Simulation summary

Task: estimate the HSE06+D3 result for Zn2HfTiN4 [Cm].
Answer: heat of formation -1.05 eV atom⁻¹

Task: estimate the r2SCAN meta-GGA result for Ge$_4$O$_{14}$Pb$_3$SnZn [C2, No. 5].
Answer: heat of formation -1.69 eV atom⁻¹

Q: What does r2SCAN+rVV10 give for SeTe$_2$Zn$_3$ [P3m1, No. 156]?
A: The heat of formation is -0.61 eV atom⁻¹.

Q: What does r2SCAN+rVV10 give for BC2N [Amm2]?
A: The heat of formation is -0.46 eV atom⁻¹.

Task: estimate the r2SCAN+rVV10 result for O$_5$SiW [Cc, No. 9].
Answer: heat of formation -2.60 eV atom⁻¹

Task: estimate the r2SCAN meta-GGA result for CsCl-type thorium monotelluride.
Answer: heat of formation -1.24 eV atom⁻¹

Q: What does r2SCAN meta-GGA give for C$_5$MoW$_4$ [Amm2, No. 38]?
A: The heat of formation is -0.17 eV atom⁻¹.

Task: estimate the r2SCAN+rVV10 result for scandium oxide fluoride (ScOF) [R-3m, No. 166].
Answer: heat of formation -4.06 eV atom⁻¹

Q: What does GGA-PBE give for Al$_5$Ba$_3$ [P6$_3$/mmc, No. 194]?
A: The heat of formation is -0.25 eV atom⁻¹.

Task: estimate the GGA-PBE result for AcIr [Cmcm, No. 63].
Answer: heat of formation -0.56 eV atom⁻¹

Q: What does r2SCAN meta-GGA give for EuIr2As2 [P4/nmm]?
A: The heat of formation is -0.74 eV atom⁻¹.

Task: estimate the r2SCAN+rVV10 result for beta-stannous selenide [Cmcm, No. 63].
Answer: heat of formation -0.46 eV atom⁻¹
When it is measured, the formation enthalpy is -94.5 kJ/mol, or -0.49 eV/atom (β, 298 K).

Task: estimate the r2SCAN+rVV10 result for CsHSeSi [P2$_1$/m, No. 11].
Answer: heat of formation -0.70 eV atom⁻¹

Q: What does r2SCAN meta-GGA give for AsKLi$_2$ [P6$_3$/mmc, No. 194]?
A: The heat of formation is -0.70 eV atom⁻¹.

Task: estimate the r2SCAN+rVV10 result for Rh3B2Bi [P-6m2].
Answer: heat of formation -0.29 eV atom⁻¹

Q: What does r2SCAN meta-GGA give for yttrium platinum antimonide (YPtSb) [Pnma, No. 62]?
A: The heat of formation is -1.20 eV atom⁻¹.

Q: What does r2SCAN meta-GGA give for C11b CuHf$_2$?
A: The heat of formation is -0.15 eV atom⁻¹.

Q: What does r2SCAN meta-GGA give for AsFe$_2$S$_3$ [Pm, No. 6]?
A: The heat of formation is -0.41 eV atom⁻¹.

Q: What does r2SCAN+rVV10 give for H$_6$Ra$_2$Ru [P6$_3$mc, No. 186]?
A: The heat of formation is -0.57 eV atom⁻¹.

Q: What does r2SCAN meta-GGA give for FeNb$_2$NiSi$_2$ [I-42d, No. 122]?
A: The heat of formation is -0.53 eV atom⁻¹.

Task: estimate the r2SCAN meta-GGA result for tetrapalladium sulfide (Pd$_4$S) [Cmcm, No. 63].
Answer: heat of formation -0.12 eV atom⁻¹
Measurements on Pd4S (P-421c) find a formation enthalpy of -67 kJ/mol (298 K).

Q: What does r2SCAN meta-GGA give for Cu$_2$LuO$_4$Sc [Pnnm, No. 58] (without spin polarization)?
A: The heat of formation is -2.57 eV atom⁻¹.

Task: estimate the r2SCAN+D4 result for LiBiO2 [Ibam].
Answer: heat of formation -1.63 eV atom⁻¹

Q: What does r2SCAN meta-GGA give for Ti4GaSi7 [I-4m2]?
A: The heat of formation is -0.55 eV atom⁻¹.